Simulation summary

| Crystal | Symmetry | System | Theory | Ziman resistivity ρe-ph at T = 77 K (r²SCAN plus SOC correction, if any) [μΩ cm] |
|---|---|---|---|---|
| ZrHf₂ScC₃N | R3m | spin-orbit: if heavy | the Boltzmann equation for a metal (r2SCAN, scaled by Ziman's formula, with PBEsol's spin-orbit correction) | 1.49 |